The titanium–vacancy complex (Ti_Si–V_Si) in 4H-carborundum was studied in HSE06 hybrid DFT (remark: Ti_Si–v_Si can rearrange into a lower defect), where its defect magnetic moment μ in the q = -2 state equals 2 μB and its defect magnetic moment μ in the q = -3 state equals 1 μB.